Computed values

gaseous IrMe(CO)4, name: tetracarbonyl(methyl)iridium | binary-encounter-Bethe (BEB) theory on Hartree-Fock orbitals with an ωB97M-V threshold (remark: not checked against measurements; Hartree-Fock's electronic state may differ from DFT's) | k$_{iz}$ (Maxwellian, T$_e$ = 2 eV) 4.9e-16 m³/s | k$_{iz}$ (Maxwellian, T$_e$ = 3 eV) 3.4e-15 m³/s | k$_{iz}$ (Maxwellian, T$_e$ = 5 eV) 2.1e-14 m³/s | k$_{iz}$ (Maxwellian, T$_e$ = 10 eV) 1.1e-13 m³/s
SiO$_2$ over Si$_3$N$_4$, N atom (bonded to 1 H at 1.01 Å and 2 Si at 1.71 to 1.75 Å; 5.1 Å from the defect's centre; 2.9 Å into the amorphous Si3N4 from the interface) at an N vacancy (charge 0; spin moment 1 μB; 5.8 Å into the amorphous Si3N4 from the interface) in a stack | HSE06 hybrid DFT (remark: one small model of the interface; atoms move off their sites) | nitrogen partial atomic charge (IAO scheme, ground state) -1.03 e
initially unpassivated RuAl(110) with oxygen adsorbed to an areal density of 12.0 atoms/nm², removal of one surface atom as AlO(g), surface unit cell of 1.00 nm² | RPBE//r2SCAN+rVV10 (remark: not checked against measurements; a rebuilt layer, which a real surface needn't reach; an upper bound; r2SCAN+rVV10's magnetism here may be an artefact; this coverage is unstable against its neighbours, or a lower structure was missed) | ΔE$_{removal}$ at the most favorable site found, with any ligands drawn from the surface 6.94 eV
(101)-oriented α-cristobalite SiO$_2$ with a single-silanol surface concentration of 4.9 × 10¹⁴ cm⁻², surface O atom (bonded to Si, and to Ga of the adsorbate; 0.3 Å below the adsorbate-free surface's top heavy atom) beside the adsorbed product of the step O-H* + GaMe3 → O-GaMe2* + CH4, surface coverage 0.61 nm⁻² | HSE06 ΔSCF on r2SCAN+rVV10 geometries (remark: its lab check passed, but had no case like this; the product may have lower forms) | O 1s binding energy (referenced to the vacuum level of the adsorbate-free surface, calibrated to one measured line) 536.36 eV | O 1s BE shift from the substrate signal -1.59 eV
Cu (Fm$\bar{3}$m, #225), N bound to a monovacancy, vacancies in thermal equilibrium, N$_2$ partial pressure of 1 bar, neglecting compound formation | r2SCAN+rVV10 on rescaled r2SCAN geometries (remark: not checked against measurements) | log10 of the nitrogen solubility (atoms per host atom) at 100 °C -40.8 | log10 of the nitrogen solubility (atoms per host atom) at 400 °C -24.2 | log10 of the nitrogen solubility (atoms per host atom) at 800 °C -16.4
Ge, boron-vacancy complex, at the measured lattice, charge 0, spin 1/2, about Cs symmetry, nucleus: Ge with 3 Ge at 2.45 to 2.47 Å, with the most spin | HSE06 hybrid DFT (remark: sensitive to the k-mesh; rough, as it's sensitive to the k-mesh; the isotropic part lacks core polarization) | isotropic hyperfine coupling A$_{iso}$ of the ⁷³Ge nucleus -179 MHz | b(⁷³Ge) (hyperfine tensor with A∥ = a + 2b) -19.7 MHz
clean (010)-oriented NiSi surface (Pnma convention, b shorter than a and c), Si atom (in ClSi; bonded to Cl, and to Ni and 2 Si of the surface) of reacted SiCl2 (split into ClSi (on Ni and Si) and Cl (on Si)), surface coverage 0.89 nm⁻² | r2SCAN+rVV10 (remark: the thin slab distorts; the surface is metastable, as it has a lower form; other products may be lower) | bond length d(Si-Cl) 2.07 angstrom | distance from adsorbate Si to the bonded surface Ni atom 2.35 angstrom | shortest bond length Si-Si (to the surface) 2.39 Å | longest bond length Si-Si (to the surface) 2.41 Å | z − z(top heavy atom of the adsorbate-free surface) 1.2 angstrom
reaction Ru(C6H6)(chd)* → Ru(C6H6)* + chd* on Ru(0001) precovered with 1.3 chd per nm², 1.59 nm² cell, chd: 1,3-cyclohexadiene | harmonic transition-state theory on optB88-vdW//rev-vdW-DF2 (remark: the same calculation in rev-vdW-DF2 missed its lab check on clean surfaces' barriers; the search may have missed a lower arrangement of the layer; only an estimate, as no saddle converged; may be too fast, as any rise to the separated fragments isn't counted) | 200 °C forward rate constant, log10(k/s⁻¹) -19.4 | 300 °C forward rate constant, log10(k/s⁻¹) -13.5 | 400 °C forward rate constant, log10(k/s⁻¹) -9.3 | base-10 logarithm of the reaction probability per incident gas molecule at 300 °C, if not blocked by the layer -20.2
Sb_Si at the Σ11 (113)[1$\bar{1}$0] symmetric tilt grain boundary in CaF2-type NiSi$_2$, 1 solute atom per 0.72 nm² | r2SCAN meta-GGA (remark: not checked against measurements) | ΔE$_{seg}$ for the lowest-energy segregation site, bulk NiSi$_2$ substitutional reference (negative = attractive) -1.70 eV
lutetium-doped AlN, hexagonal BN-like polymorph with planarity enforced, 16.7% cation-site doping, stress-free, Al$_{40}$Lu$_8$N$_{48}$ SQS supercell, one configuration | r2SCAN meta-GGA (remark: not checked against measurements) | lattice constant a 3.388 angstrom | lattice constant c 4.317 angstrom
the aqueous conversion of [In(C3H11N2)(OH)(H2O)4]³⁺ (octahedral, singlet, ligand bound by 1 amine N, protonated at amine N) to [In(C3H11N2)(OH)(H2O)5]³⁺ (pentagonal bipyramidal, singlet, ligand bound by 1 amine N, protonated at amine N), balanced by liquid water; ligand, in any protonation state: 1,3-diaminopropane | LC-ωPBE-D3(BJ)/SMD//B3LYP-D4 with no outer waters (remark: not checked against measurements) | Gibbs energy change under standard-state conditions at 25 °C 34.7 kJ mol⁻¹
I41/amd TiO$_2$ (anatase) as a freestanding (112) slab 6 cation layers thick, HCl uptake: 1 per 29 Å² per face | r2SCAN+rVV10 (remark: not checked against measurements) | expansion (+) or contraction (−) of the 1–2 cation layer spacing relative to bulk (numbering starts at the outermost layer, both faces averaged) -1.5 % | expansion (+) or contraction (−) of the 2–3 cation layer spacing relative to bulk (numbering starts at the outermost layer, both faces averaged) 0.3 % | expansion (+) or contraction (−) of the 3–4 cation layer spacing relative to bulk (numbering starts at the outermost layer, both faces averaged) -0.4 %
bare Ru(0001) versus amorphous Si$_3$N$_4$ with surface densities of 4.3 nm⁻² NH$_2$ and 4.3 nm⁻² NH, initial uptake of tricarbonyl(2,3-dimethylbutadiene)ruthenium after the inhibitor bis(dimethylamino)dimethylsilane (100 Pa; a full layer wherever it stays), gas-phase precursor at a pressure of 10 Pa | transition-state theory on r2SCAN+rVV10 (no better than guessing on published processes) (remark: this method missed its lab check on sticking probabilities; first steps on ideal surfaces, not a film's selectivity; one patch of a glass that a learned potential made; the slab has a lower form; this approach missed its lab check on selectivity; uptake on Ru(0001) may be too high) | log10 of the uptake rate ratio of Ru(0001) to Si$_3$N$_4$ at 150 °C 1.3 | log10 of the uptake rate ratio of Ru(0001) to Si$_3$N$_4$ at 250 °C 0.6 | log10 of the uptake rate ratio of Ru(0001) to Si$_3$N$_4$ at 350 °C 0.1
gaseous ZnH2, name: zinc dihydride | B2GP-PLYP-D3(BJ)//ωB97X-D3(BJ) (remark: not checked against measurements) | VIE 10.71 eV | first adiabatic ionization energy 10.50 eV
GaN, nitrogen-site germanium, charge -1, atom: N with 4 Ga at 1.91 to 1.97 Å, 3.3 Å from the defect | r2SCAN meta-GGA | N Bader charge q (ground state) -1.61 e | change in N Bader charge relative to the perfect crystal 0.00 e
bare α-Al2O3(0001), reaction Al* + ZrCl4(g) → [1 Zr in Al's place, with 1 Cl adsorbed]* + AlCl3(g) at a top Al atom (originally bonded to 3 O), 1.37 nm² cell | ωB97M-V//r2SCAN+rVV10 (remark: not checked against measurements) | conversion energy ΔE$_{conv}$ -0.47 eV
hexagonal close-packed Ti, aluminum substitutional | DFT (PBEsol) (remark: this method missed its lab check) | hydrostatic strain-induced shift in formation energy at ΔV/V = -1.5% -22 meV | hydrostatic strain-induced shift in formation energy at ΔV/V = +1.5% 21 meV | formation energy shift under -2% in-plane biaxial strain on (001) -53 meV | formation energy shift under +2% in-plane biaxial strain on (001) 47 meV | change in defect formation energy at -1% strain under uniaxial stress along [100] -6 meV | change in defect formation energy at +1% strain under uniaxial stress along [100] 10 meV
amorphous phase of In-Ga-Zn-O with 1:1:4 cation stoichiometry, Zn atom (neighbours O at 1.90, 1.92 and 1.94 Å; nearest metal Zn at 2.91 Å; 2.16 Å from the defect) at an O vacancy (charge +1; the missing O was bonded to 1 In, 1 Ga and 1 Zn; nearest metals In at 1.9 Å, Zn at 2.2 Å, Ga at 2.8 Å, Zn at 3.1 Å and Zn at 3.3 Å) | r2SCAN meta-GGA (remark: a learned potential made the glass; it may ionize in a larger cell; this form is never the stable one in HSE06) | atomic s spin population ρ$_s$ in the PAW sphere 0.007 electrons | p-orbital spin population in the atom's PAW sphere 0.005 electrons | on-site d spin population (PAW sphere) 0.005 electrons
Mo(110) whose terrace holds 8.0 F atoms per nm², etch step *MoO2F + *F → MoO2F2(g) (the Mo is an adatom, and takes F from the terrace), surface unit cell of 1.12 nm² | r2SCAN+rVV10 (remark: not checked against measurements; the products lie above the transition state; the saddle covers only part of the step; the saddle may be that of another motion) | activation energy from an intermediate 0.63 eV | overall barrier height with desorption, max(E$_j$ − E$_i$) for state j after state i 4.29 eV
a-HfO$_2$ slab with 6.7 surface OH per nm², reaction O-H* + HfCl4 → O-HfCl3* + HCl at a full inhibitor layer of ethanol (bound by EtOH + OH* → C2H5O* + H2O; 5.9 per nm²), 1.19 nm² slab cell, gas phase at 10 Pa | transition-state theory on HSE06-D3(BJ)//r2SCAN+rVV10 (remark: not checked against measurements; one patch of a glass that a learned potential made; with estimated vibrations) | base-10 logarithm of the per-site net rate in s⁻¹ at 150 °C, assuming no competing reactions -10.6 | base-10 logarithm of the per-site net rate in s⁻¹ at 250 °C, assuming no competing reactions -8.8 | base-10 logarithm of the per-site net rate in s⁻¹ at 350 °C, assuming no competing reactions -7.6
AlN, aluminum-site magnesium, charge state -1, free-carrier scattering neglected, directionally averaged | PBEsol (partly with r2SCAN force constants) + T-matrix and Boltzmann transport (remark: the same calculation in r2SCAN missed its lab check on dopants that give free carriers; the defect's scattering is probably a little low) | defect density required to reduce the lattice thermal conductivity by 10% at room temperature 4.1e+19 cm^-3 | defect density required to reduce the lattice thermal conductivity by 50% at room temperature 6.3e+20 cm^-3
Si, chromium substitutional, spin-3/2 defect with charge -1 in a roughly C_3v configuration | HSE06 hybrid DFT | total net spin on chromium atoms 3.58 electrons | total net spin on silicon atoms -0.58 electrons
lone tin adatom on suspended monolayer graphene with a subnanometre pore of one missing C6 ring, its 6 rim atoms replaced by oxygen, where the adatom comes to rest | r2SCAN+rVV10 (remark: this method missed its lab check) | atom–sheet distance, measured from the sheet's mid-plane 0.00 angstrom
gas-phase electron-impact dissociative ionization SiH$_2$(OH) + e⁻ → OH⁺ + SiH$_2$ + 2e⁻ | PBE0-D3(BJ)//ωB97X-D3(BJ) (remark: not checked against measurements) | thermochemical threshold E$_{th}$(0 K) 17.27 eV
gaseous ZrCl(NH2)3, name: triamidochlorozirconium | ωB97X-D3(BJ) | stockholder (Hirshfeld) charge on Zr 0.73 e | stockholder (Hirshfeld) charge on Cl -0.26 e | Hirshfeld charge on each NH2 ligand -0.16 e
H⁺ release from C$_6$H$_5$NO$_2$ forming C$_6$H$_4$NO$_2$⁻ in aqueous medium, ligand, in any protonation state: picolinate | ωB97M-V/SMD//B3LYP-D4 with 12 explicit outer waters plus a DLPNO-CCSD(T) correction found without them (remark: the method's mean absolute error on like measurements is 1.0 log units) | acidity constant pK_a at 25 °C 5.2
3C-SiC (F-43m), Pd on C's site, charge +2, no free-carrier scattering, 1e20 defects/cm³ | PBEsol (partly with r2SCAN force constants) + T-matrix and Boltzmann transport (remark: the same calculation in r2SCAN missed its lab check on dopants that give free carriers; may not be converged in the phonon mesh; from a small supercell, whose images affect the defect strongly) | lattice thermal conductivity κ$_L$ at room temperature in the mass-only approximation for defect scattering 187 W/(m·K)
interstitial H near the interface of nitrided SiO2 on 4H-SiC(11-20), 5.5 Å inside a-SiO$_2$ from interface 1, coordinated by 1 O (q = +1) or 1 Si (q = -1) | HSE06 hybrid DFT (remark: one site in one model; this method missed its lab check) | isotropic hyperfine coupling constant A$_{iso}$ of the 1H nucleus with the most spin density, charge state 0 1453.2 MHz
baddeleyite (ZrO$_2$), interstitial lithium, in the most stable geometry along its diffusion pathway | r2SCAN meta-GGA (remark: a rival form or path lies close; not checked against measurements) | lowest principal value of the force dipole tensor at defect charge q = +1, Fermi level at the top of the valence band (positive when it dilates the crystal) -2.9 eV | middle principal elastic dipole moment at charge +1, Fermi level at VBM (sign convention: positive expands the crystal) 2.3 eV | maximum principal elastic dipole, charge +1, E$_F$ − E$_{VBM}$ = 0 (positive for expansion) 7.5 eV
one NH$_3$ molecule on unsupported monolayer h-BN containing a four-vacancy cluster (one N site and its three first neighbors) with substitutional O at its 6 edge sites | RPBE-D3(0) on r2SCAN+rVV10 geometries (remark: r2SCAN+rVV10 missed its lab check on the few such cases measured) | physisorption energy (negative if bound) -0.280 eV
aqueous conversion of [Cu(HO2)2(H2O)3] (square pyramidal, doublet, ligand bound by 2 O, protonated at O ×2) to [Cu(HO2)2(H2O)4] (octahedral, doublet, ligand bound by 2 O, protonated at O ×2), balanced by liquid water; ligand, in any protonation state: peroxide | ωB97M-V/SMD//B3LYP-D4 with no outer waters (remark: not checked against measurements) | Gibbs energy change under standard-state conditions at 25 °C 9.2 kJ mol⁻¹
tetragonal P42/nmc ZrO$_2$ with La substituting 6.25% of the cation sites and charge-compensating vacancies on 1.56% of the O sites, -2% biaxial strain relative to the polar phase's (111) plane, lowest-energy orientation for this phase, one Zr$_{30}$La$_2$O$_{63}$ SQS cell | DFT (PBEsol) (remark: not checked against measurements) | smallest pseudocubic lattice constant 5.095 angstrom | intermediate axis length of the pseudocubic unit cell 5.100 angstrom | longest pseudocubic lattice parameter 5.207 angstrom